Simulation summary

* a-Al2O3 with a surface OH coverage of 7.2 per nm², inhibitor layer of FC6H4NH2 (bound by FC6H4NH2 + OH* → C6H5NF* + H2O), 1.11 nm² supercell: r2SCAN+rVV10 (remark: this method missed its lab check on layers' densities and losses; one patch of a glass that a learned potential made; the full layer is unfavourable at 200 °C and 100 Pa; the slab has a lower form) saturation coverage θ_sat (filled until no sites remain or further molecules gain over 0.5 eV less than the first) 3.6 molecules per nm²